Calculated properties

Compound & Symmetry & System & Functional & Density of states within about 0.2 eV of the Fermi level [states/eV per atom] \\
\hline
(110) Sc$_2$ZrPd surface & No. 123 & 9.3 Å thick & PBEsol & 0.981 \\